Q: What does ωB97M-V/SMD//B3LYP-D4 with no outer waters give for aqueous-phase [Pb(NH3)4(H2O)]2+ (roughly square pyramidal, singlet)?
A: The lowest Wiberg bond order from Pb to ammonia is 0.27, the highest Wiberg bond order from Pb to ammonia is 0.39 and the Wiberg bond order from Pb to water is 0.12.